Simulation summary

Task: estimate the DFT (LDA) result for tetragonal GaBP₂ (P-4m2).
Answer: Voigt–Reuss–Hill shear modulus 83.83 GPa, polycrystalline Young's modulus (Hill) 205.3 GPa, C11 240.1 GPa, C12 40.55 GPa, C13 79.86 GPa and C33 240.3 GPa

Q: What does CHGNet 0.3.0 (machine-learned potential) give for δ-WN?
A: The Voigt–Reuss–Hill shear modulus is 72.18 GPa, the polycrystalline Young's modulus (Hill) is 202.2 GPa, the C11 is 408.7 GPa, the C12 is 265.2 GPa, the C13 is 310.2 GPa and the C33 is 521.3 GPa.
As measured, WN (phase not stated) has a Young's modulus of 390 GPa (single crystal).

Task: estimate the MACE-MPA-0 (machine-learned potential) result for rhombohedral LiInAsCl (R3m).
Answer: Voigt–Reuss–Hill shear modulus 14.52 GPa, polycrystalline Young's modulus (Hill) 36.99 GPa, C11 58.06 GPa, C12 22.05 GPa, C13 10.06 GPa and C33 48.04 GPa

Task: estimate the MACE-MPA-0 (machine-learned potential) result for BaSnNb2O6 (P4/mmm).
Answer: Voigt–Reuss–Hill shear modulus 49.23 GPa, polycrystalline Young's modulus (Hill) 135.0 GPa, C11 298.2 GPa, C12 116.1 GPa, C13 120.0 GPa and C33 267.8 GPa